Simulation summary

θ-Al2O3 (C2/m), F on O's site next to a vacancy of O, charge 0, spin 1/2, on the O site with 3 Al at a mean 1.83 Å and the O site with 3 Al at a mean 1.79 Å, about C1 symmetry, nucleus: F with 3 Al at 1.92 to 2.14 Å, part of the defect, 2.14 Å from the atom with the most spin | hybrid DFT (HSE06) (remark: in a test radical the isotropic part was over 25% off the all-electron value) | ¹⁹F principal hyperfine coupling constant (smallest in magnitude): 292 MHz | middle-magnitude ¹⁹F HFC tensor principal component: 294 MHz | largest-magnitude ¹⁹F HFC tensor principal component: 359 MHz | core contribution to the ¹⁹F Fermi-contact hyperfine coupling: -7.68 MHz